First-principles data

crystal & space group & case & theory & a-axis κ$_{ph}$ within one 100 nm crystallite [W/(m K)] & b-axis lattice thermal conductivity of a single 100 nm grain [W/(m K)] & grain-interior phonon thermal conductivity parallel to c at 100 nm grain size [W/(m K)] \\
\hline
double perovskite Ca$_{2}$GaNbO$_{6}$ & - & at 300 K & r2SCAN & 4.4 & 4.1 & 4.4 \\
BiGaRuO$_{6}$ & P4$_{2}$nm & at 600 K & r2SCAN & 3.6 & 3.6 & 3.9 \\